Computed values

Y6TaNbO14 (space group C2/m, monoclinic), neutral O vacancy (V_O) (site 1 of 5), 44-atom simulation cell, with respect to the elemental phases by WC (remark: doubtful: it includes the strain energy of another functional's geometry) → formation energy 5.78 eV
YSc3Zn8 (space group P3m1, trigonal), neutral Y-on-Zn antisite (Y_Zn) (site 4 of 4), 36-atom simulation cell, with respect to the elemental phases by GGA-PBEsol → formation energy 1.43 eV
SrPb2O2Cl2 (space group C2/m, monoclinic), neutral Sr vacancy (V_Sr), 28-atom simulation cell, with respect to the elemental phases by HSE (remark: doubtful: it includes the strain energy of another functional's geometry) → formation energy 8.19 eV
CaRu2P2 (space group I4/mmm), neutral Ca vacancy, 25-atom cell, from the pure elements by r²SCAN+rVV10 → formation energy 3.43 eV
TaW4S9Te (space group R3m), neutral S vacancy (site 6 of 9), 45-atom cell, from the pure elements by optB88-vdW (remark: doubtful: it includes the strain energy of another functional's geometry) → formation energy 3.32 eV
IrPt2Ni3Al6 (space group P4mm), neutral Ir-on-Ni antisite (next to 8 Al), 48-atom cell, from the pure elements by r²SCAN → formation energy -0.69 eV
Hf3Zr2TaN6 (space group P3m1, trigonal), neutral Ta-on-Hf antisite (Ta_Hf) (site 3 of 3), 48-atom simulation cell, with respect to the elemental phases by r²SCAN+rVV10 → formation energy 1.49 eV
La2NiN2 (space group I4/mmm, tetragonal), neutral Ni vacancy (V_Ni), 25-atom simulation cell, with respect to the elemental phases by LDA (remark: doubtful: it includes the strain energy of another functional's geometry) → formation energy 1.63 eV
CaAu6Zn6 (space group P6/mmm, hexagonal), neutral Zn-on-Au antisite (Zn_Au) (15-fold site), 39-atom simulation cell, with respect to the elemental phases by r²SCAN+SOC (remark: doubtful: it includes the strain energy of another functional's geometry) → formation energy 0.06 eV
ScAl4N5 (space group I-4m2), neutral Sc vacancy, 50-atom cell, from the pure elements by GGA-PBEsol → formation energy 8.93 eV
SrCeN2 (space group R-3m, rhombohedral), neutral Sr vacancy (V_Sr), 28-atom simulation cell, with respect to the elemental phases by r²SCAN → formation energy 4.89 eV
Au5In (space group P2/m), neutral In-on-Au antisite (site 2 of 3), 36-atom cell, Au-rich by LDA (remark: doubtful: it includes the strain energy of another functional's geometry) → formation energy -0.16 eV
Cs2Y2S3Te (space group P3m1, trigonal), neutral Cs interstitial (Cs_i), 32-atom simulation cell, with respect to the elemental phases by MACE-MPA-0 (machine-learned potential) → formation energy 2.87 eV
Pb8S4Se3Te (space group P-1, triclinic), neutral Te-on-S antisite (Te_S) (site 1 of 2), 32-atom simulation cell, with respect to the elemental phases by HSE (remark: doubtful: it includes the strain energy of another functional's geometry) → formation energy 0.37 eV
Ir2Ni (space group Pnma, orthorhombic), neutral Ni vacancy (V_Ni), 24-site supercell, μ_Ir at the Ir-rich limit by r²SCAN → formation energy 1.81 eV
RbCd4P2As (space group R-3m), neutral Rb vacancy, 32-atom cell, from the pure elements by r²SCAN → formation energy 2.32 eV